According to DFT (r2SCAN), Pd2Co3La (Cmmm, orthorhombic) (-3% uniaxial strain along [010]) has a lattice constant a of 5.582 Å, a lattice constant b of 8.489 Å, a lattice constant c of 4.104 Å, a density of 9.026 g/cm³, a mean distance to the nearest neighbour of 2.521 Å and a shortest distance from Co to its first shell of neighbours of 2.331 Å.
According to PET-OMAD-S (machine-learned potential), Al3Au5PdZr3 (Imm2, orthorhombic) has a volume of 17.5 Å³ per atom.
At the EAM (force field) level, AuMoTi2 (Fm-3m, cubic) shows a lowest optical phonon at the zone centre (negative if imaginary) of 128.8 cm⁻¹.
At the DFT (PBEsol) level, Cs6OS2 (P-3m1, trigonal) shows a mean electron mass of 0.34 electron masses.